Calculated properties

DFT (r2SCAN) run on Nb2C (niobium carbide) in Pnnm, No. 58 finished: field gradient Vzz (Nb) = -7.94 ×10²¹ V/m², field gradient's asymmetry (Nb) = 0.69, quadrupole coupling size (Nb) = 61.4 MHz, highest NQR line (Nb) = 9.83 MHz, field gradient Vzz (C) = -0.69 ×10²¹ V/m², field gradient's asymmetry (C) = 0.55
r2SCAN+rVV10 run on Cs2PdH4 (cesium palladium hydride) in P42/mnm, No. 136 finished: field gradient Vzz (Cs) = 4.26 ×10²¹ V/m², field gradient's asymmetry (Cs) = 0.00, quadrupole coupling size (Cs) = 0.353 MHz, highest NQR line (Cs) = 0.076 MHz
DFT (r2SCAN) run on Co-Ni-Pt compound CoNiPt6 in P4/mmm, No. 123 finished: field gradient Vzz (Co) = -1.59 ×10²¹ V/m², field gradient's asymmetry (Co) = 0.00, quadrupole coupling size (Co) = 16.1 MHz, highest NQR line (Co) = 3.45 MHz, field gradient Vzz (Ni) = -7.31 ×10²¹ V/m², field gradient's asymmetry (Ni) = 0.00
r2SCAN+rVV10 run on C4H4Al2Br6N2 in P21/c finished: field gradient Vzz (Al) = 1.71 ×10²¹ V/m², field gradient's asymmetry (Al) = 0.40, quadrupole coupling size (Al) = 6.05 MHz, highest NQR line (Al) = 1.76 MHz, field gradient Vzz (N) = -6.26 ×10²¹ V/m², field gradient's asymmetry (N) = 0.34
DFT (r2SCAN) run on Y-Sc-Pd-Pt compound YScPdPt in Amm2, No. 38 finished: field gradient Vzz (Pd) = -11.9 ×10²¹ V/m², field gradient's asymmetry (Pd) = 0.58, quadrupole coupling size (Pd) = 190 MHz, highest NQR line (Pd) = 53.8 MHz
DFT (r2SCAN) run on ZnVTeO6 in C2/c, No. 15 finished: field gradient Vzz (Zn) = 4.63 ×10²¹ V/m², field gradient's asymmetry (Zn) = 0.68, quadrupole coupling size (Zn) = 13.7 MHz, highest NQR line (Zn) = 3.81 MHz, field gradient Vzz (V) = 4.77 ×10²¹ V/m², field gradient's asymmetry (V) = 0.27
DFT (r2SCAN) run on CuBO2 in I-42d finished: field gradient Vzz (Cu) = 5.98 ×10²¹ V/m², field gradient's asymmetry (Cu) = 0.00, quadrupole coupling size (Cu) = 31.8 MHz, highest NQR line (Cu) = 15.9 MHz, field gradient Vzz (B) = -0.078 ×10²¹ V/m², field gradient's asymmetry (B) = 0.00
DFT (r2SCAN) run on Ba-Ca-Zn compound BaCa2Zn in Cmcm, No. 63 finished: field gradient Vzz (Ba) = -7.47 ×10²¹ V/m², field gradient's asymmetry (Ba) = 0.02, quadrupole coupling size (Ba) = 42.6 MHz, highest NQR line (Ba) = 21.3 MHz, field gradient Vzz (Ca) = -0.83 ×10²¹ V/m², field gradient's asymmetry (Ca) = 0.97
DFT (r2SCAN) run on ZnPt2Se3 (zinc platinum selenide) in P-3m1, No. 164 finished: field gradient Vzz (Zn) = -1.59 ×10²¹ V/m², field gradient's asymmetry (Zn) = 0.00, quadrupole coupling size (Zn) = 4.68 MHz, highest NQR line (Zn) = 1.40 MHz, field gradient Vzz (Se) = -7.49 ×10²¹ V/m², field gradient's asymmetry (Se) = 0.21
DFT (r2SCAN) run on La-Rh-Pd-In compound LaRhPdIn in P-3m1, No. 164 finished: field gradient Vzz (La) = -8.39 ×10²¹ V/m², field gradient's asymmetry (La) = 0.00, quadrupole coupling size (La) = 41.8 MHz, highest NQR line (La) = 8.96 MHz, field gradient Vzz (Rh) = 4.32 ×10²¹ V/m², field gradient's asymmetry (Rh) = 0.00
DFT (r2SCAN) run on Pd5In2Sb (palladium indium antimonide) in I4/mmm, No. 139 finished: field gradient Vzz (In) = -0.43 ×10²¹ V/m², field gradient's asymmetry (In) = 0.00, quadrupole coupling size (In) = 8.00 MHz, highest NQR line (In) = 1.33 MHz, field gradient Vzz (Sb) = 5.71 ×10²¹ V/m², field gradient's asymmetry (Sb) = 0.00
r2SCAN+rVV10 run on bayerite (Al(OH)3) finished: field gradient Vzz (Al) = -0.41 ×10²¹ V/m², field gradient's asymmetry (Al) = 0.78, quadrupole coupling size (Al) = 1.44 MHz, highest NQR line (Al) = 0.394 MHz
DFT (r2SCAN) run on Mn-Ru-Ga compound MnRu3Ga2 in Cmmm, No. 65 finished: field gradient Vzz (Mn) = -0.95 ×10²¹ V/m², field gradient's asymmetry (Mn) = 0.08, quadrupole coupling size (Mn) = 7.62 MHz, highest NQR line (Mn) = 2.28 MHz, field gradient Vzz (Ga) = 0.94 ×10²¹ V/m², field gradient's asymmetry (Ga) = 0.32
DFT (r2SCAN) run on Ag-Au-Al compound Ag2Au5Al in Pbam, No. 55 finished: field gradient Vzz (Ag) = 0.76 ×10²¹ V/m², field gradient's asymmetry (Ag) = 0.68, field gradient Vzz (Al) = 1.26 ×10²¹ V/m², field gradient's asymmetry (Al) = 0.32, quadrupole coupling size (Al) = 4.48 MHz, highest NQR line (Al) = 1.32 MHz
DFT (r2SCAN) run on La-Y-Ag-Sn compound LaY2Ag4Sn4 in Immm, No. 71 finished: field gradient Vzz (Ag) = -2.42 ×10²¹ V/m², field gradient's asymmetry (Ag) = 0.20
r2SCAN+rVV10 run on In2HfF6 in P-3m1 finished: field gradient Vzz (In) = -4.14 ×10²¹ V/m², field gradient's asymmetry (In) = 0.00, quadrupole coupling size (In) = 77.3 MHz, highest NQR line (In) = 12.9 MHz, field gradient Vzz (Hf) = 3.39 ×10²¹ V/m², field gradient's asymmetry (Hf) = 0.00
DFT (r2SCAN) run on PbYbCuSe3 (lead ytterbium copper selenide) in Cmcm, No. 63 finished: field gradient Vzz (Pb) = -9.06 ×10²¹ V/m², field gradient's asymmetry (Pb) = 0.07, field gradient Vzz (Cu) = -1.59 ×10²¹ V/m², field gradient's asymmetry (Cu) = 0.44, quadrupole coupling size (Cu) = 8.45 MHz, highest NQR line (Cu) = 4.36 MHz
DFT (r2SCAN) run on La4Ge3 in I-43d finished: field gradient Vzz (La) = -5.72 ×10²¹ V/m², field gradient's asymmetry (La) = 0.00, quadrupole coupling size (La) = 28.5 MHz, highest NQR line (La) = 6.11 MHz, field gradient Vzz (Ge) = 4.49 ×10²¹ V/m², field gradient's asymmetry (Ge) = 0.00
DFT (r2SCAN) run on LaAu4Al8Si (lanthanum gold aluminum silicide) in I4/mmm, No. 139 finished: field gradient Vzz (La) = 10.9 ×10²¹ V/m², field gradient's asymmetry (La) = 0.00, quadrupole coupling size (La) = 54.3 MHz, highest NQR line (La) = 11.6 MHz, field gradient Vzz (Si) = -0.64 ×10²¹ V/m², field gradient's asymmetry (Si) = 0.00
r2SCAN+rVV10 run on Sn2Te3 (tin telluride) in Pnma, No. 62 finished: field gradient Vzz (Sn) = -4.57 ×10²¹ V/m², field gradient's asymmetry (Sn) = 0.78
DFT (r2SCAN) run on BaAgGa11 in C2/m finished: field gradient Vzz (Ba) = 4.24 ×10²¹ V/m², field gradient's asymmetry (Ba) = 1, quadrupole coupling size (Ba) = 24.2 MHz, highest NQR line (Ba) = 14.0 MHz, field gradient Vzz (Ag) = 1.90 ×10²¹ V/m², field gradient's asymmetry (Ag) = 0.46
r2SCAN+U run on NaBaFe2F9 in P21/c finished: field gradient Vzz (Na) = 0.97 ×10²¹ V/m², field gradient's asymmetry (Na) = 0.93, quadrupole coupling size (Na) = 2.43 MHz, highest NQR line (Na) = 1.38 MHz, field gradient Vzz (Ba) = 5.55 ×10²¹ V/m², field gradient's asymmetry (Ba) = 0.39
r2SCAN+rVV10 run on C12H8O2S in P21, No. 4 finished: field gradient Vzz (S) = 15.7 ×10²¹ V/m², field gradient's asymmetry (S) = 0.41, quadrupole coupling size (S) = 26.4 MHz, highest NQR line (S) = 13.6 MHz
r2SCAN+rVV10 run on Rb2SrSnBr6 (rubidium strontium tin bromide) in P21/c, No. 14 finished: field gradient Vzz (Rb) = -1.61 ×10²¹ V/m², field gradient's asymmetry (Rb) = 0.27, quadrupole coupling size (Rb) = 5.19 MHz, highest NQR line (Rb) = 2.63 MHz, field gradient Vzz (Sr) = 0.92 ×10²¹ V/m², field gradient's asymmetry (Sr) = 0.15